Calculated properties

| compound | case | method | remark | ²⁵Mg HFC principal component A_ii (smallest in magnitude) [MHz] | ²⁵Mg HFC principal component A_ii (middle in magnitude) [MHz] | largest-magnitude principal value of the ²⁵Mg hyperfine tensor [MHz] |
|---|---|---|---|---|---|---|
| periclase (MgO) | palladium substituting for magnesium, charge +1, spin 1/2, about D4h symmetry, nucleus: Mg with 6 O at 2.07 to 2.20 Å, 4.24 Å from the atom with the most spin, mean of 4 alike | hybrid DFT (HSE06) | the isotropic part lacks core polarization | -0.46 | -0.47 | -0.79 |